crystal & method & remark & result \\
\hline
the reaction CCC(C)O* → CCCC* + O* on Ru(10-11) & harmonic transition-state theory on rev-vdW-DF2 & this method missed its lab check on barriers & log10 k$_{f}$(200 °C) in s⁻¹ -0.4; log10 k$_{f}$(300 °C) in s⁻¹ 1.8; log10 k$_{f}$(400 °C) in s⁻¹ 3.3; base-10 logarithm of the per-site reverse rate constant in s⁻¹ at 300 °C and unit coverages -2.4 \\
the reaction CH* → C* + H* on Ni/Si-terminated NiSi(111) & harmonic transition-state theory on optB88-vdW//rev-vdW-DF2 & the same calculation in rev-vdW-DF2 missed its lab check on barriers & log10 k$_{f}$(200 °C) in s⁻¹ -4.2; log10 k$_{f}$(300 °C) in s⁻¹ -1.1; log10 k$_{f}$(400 °C) in s⁻¹ 1.0 \\